Computed values

compound & symmetry & theory & result \\
\hline
rhombohedral TiV(PO4)3 & R3c & r2SCAN with spin–orbit coupling & valence spin splitting 0.00 meV; conduction spin splitting 0.00 meV \\
orthorhombic Bi3AlSe6 & Cmc21 & r2SCAN with spin–orbit coupling & valence spin splitting 3 meV; valence spin splitting coefficient α 0.13 eV Å; conduction spin splitting 600 meV \\
orthorhombic K3AgGe4 & Pmmn & r2SCAN with spin–orbit coupling & valence spin splitting 0.00 meV; valence spin splitting coefficient α 0.00 eV Å; conduction spin splitting 0.00 meV; conduction spin splitting coefficient α 0.00 eV Å \\
rhombohedral BaCaAsCl & R3m & r2SCAN with spin–orbit coupling & valence spin splitting 0.00 meV; conduction spin splitting 0.00 meV; conduction spin splitting coefficient α 0.05 eV Å \\